DFT results

We ran r2SCAN+rVV10 on a film of cubic TiN(100) on orthorhombic Ba2ZnAs2(010) (remark: this method failed a lab check: work of separation) and found that its work of separation is 0.685 J/m2.

We ran r2SCAN+rVV10 on a film of tetragonal Zr2Ni(110) on cubic ScAs(100) and found that its work of separation is 2.33 J/m2, its shortest interatomic distance across the interface is 2.74 angstrom and its ΔΦ (Zr2Ni relative to ScAs) is -0.805 eV.

We ran r2SCAN+rVV10 on Fm-3m SrTe(100) on P-3m1 Pr2O3(0001) and found that its work of separation is 0.759 J/m2, its shortest interatomic distance across the interface is 2.49 angstrom and its potential step due to the interface dipole is 0.264 eV.

We ran r2SCAN+rVV10 on F-43m InP(111)B on P-3m1 Ge2Sb2Te5(0001) and found that its work of separation is 0.413 J/m2, its shortest interatomic distance across the interface is 3.16 angstrom and its potential step due to the interface dipole is 0.381 eV.